Calculated properties

Q: What does HSE06 give for a vacancy on the O sublattice in monoclinic zirconia (charge +1, spin 1/2, on the O site with 3 Zr at a mean 2.09 Å, about C1 symmetry, nucleus: Zr with 6 O at 2.05 to 2.17 Å, 4.15 Å from the atom with the most spin)?
A: The net spin on the atom (in its Voronoi cell) is 0.177 electrons, the net s spin on the atom (in its PAW sphere) is 0.014 electrons, the net p spin on the atom (in its PAW sphere) is 0.005 electrons, the net d spin on the atom (in its PAW sphere) is 0.052 electrons and the net f spin on the atom (in its PAW sphere) is 0.001 electrons.

Task: estimate the HISS + transition-state theory with a kT/h prefactor result for an N vacancy near the Si3N4/Al0.25Ga0.75N interface, polar faces of Al0.25Ga0.75N (5.9 Å into the Al0.25Ga0.75N from interface 2, the N face, (000-1), of Al0.25Ga0.75N against Si3N4, total charge +2, reaction: H in the N vacancy → the vacancy + H on a nearby anion) (remark: one path at one site in one model; not checked against measurements).
Answer: log10 of the zero-point-corrected forward rate per second (at 125 °C) -19.1, log10 of the zero-point-corrected forward rate per second (at 400 °C) -5.8, log10 of the zero-point-corrected reverse rate per second (at 125 °C) -12.2 and log10 of the zero-point-corrected reverse rate per second (at 400 °C) -1.7

Q: What does r²SCAN + a Boltzmann size-effect model give for orthorhombic YNi4Si (Cmmm) ((011) top surface, current in that plane and perpendicular to [100], single crystal with fully diffuse surfaces, with the a axis shorter than b) (remark: not checked against measurements; its bulk resistivity comes from a calculation that missed its lab check)?
A: The square-wire resistivity at 295 K (5 nm wide) is 33.1 μΩ cm, the square-wire resistivity at 295 K (10 nm wide) is 22.6 μΩ cm and the square-wire resistivity at 295 K (20 nm wide) is 17.3 μΩ cm.

Q: What does LAK + Boltzmann transport give for N/Ru(0001) (hcp Ru) at 7.9 N atoms/nm² after random deposition and annealing (mean of 2 samples, 101 Å² surface cell) (remark: the same calculation in r2SCAN missed its lab check)?
A: The diffuseness 1 - p of electron scattering (share of drift momentum lost, 0 if specular) is 0.784 and the added resistivity times thickness per surface of a thick film is 5.62 μΩ cm nm.